First-principles data

We ran GGA-PBEsol on Ga2CdLi (space group P2/m, No. 10) and found that its lattice constant a is 4.907 Å, its lattice constant b is 5.801 Å and its lattice constant c is 7.519 Å. We ran GGA-PBE on ordered In0.25Ga0.75As (space group Cm, No. 8) and found that its lattice constant a is 15.37 Å, its lattice constant b is 4.132 Å, its lattice constant c is 7.162 Å, its density is 5.138 g/cm³, its mean distance to the nearest neighbour is 2.511 Å and its β of the conventional cell is 117.6 °. When CdCl2 (space group R-3m, No. 166) is calculated with r²SCAN+D3(BJ), the lattice constant a is 3.840 Å and the lattice constant c is 17.50 Å. In experiments on CdCl2 (R-3m), a = 3.854 Å (CdCl2 type). We ran GGA-PBEsol on ordered Cs0.5Na1.5O (space group C2/m, No. 12) and found that its lattice constant a is 13.47 Å, its lattice constant b is 3.809 Å, its lattice constant c is 9.080 Å, its density is 3.357 g/cm³, its mean distance to the nearest neighbour is 2.366 Å and its β of the conventional cell is 96.64 °. When indium on the vanadium site (In_{V}) in VMoS4 (space group P-6m2, No. 187) (1 in 4) is calculated with PBE+D3(BJ), the lattice constant a is 3.191 Å, the lattice constant c is 11.92 Å, the mean distance from the doped site to its 6 nearest neighbours is 2.546 Å and the change in volume per atom is 4.005 %. When ordered Si0.5Ge0.5 (space group Imm2, No. 44) is calculated with GGA-PBEsol, the lattice constant a is 3.916 Å, the lattice constant b is 3.920 Å, the lattice constant c is 16.62 Å, the density is 3.933 g/cm³, the mean distance to the nearest neighbour is 2.386 Å and the mean distance from Ge to its 4 nearest neighbours is 2.411 Å. When platinum on the iridium site (Pt_{Ir}) in Ir2CoPdSi8 (space group Cmmm, No. 65) (1 in 4) is calculated with DFT-LDA, the lattice constant a is 7.903 Å, the lattice constant b is 11.19 Å, the lattice constant c is 3.919 Å, the mean distance from the doped site to its 8 nearest neighbours is 2.473 Å and the change in volume per atom is 0.391 %. When sulfur on the phosphorus site (S_{P}) in B2PN (space group P-4m2, No. 115) (6.25% S) is calculated with GGA-PBE, the lattice constant a is 2.913 Å, the lattice constant c is 4.134 Å, the mean distance from the doped site to its 4 nearest neighbours is 1.919 Å and the change in volume per atom is -0.112 %.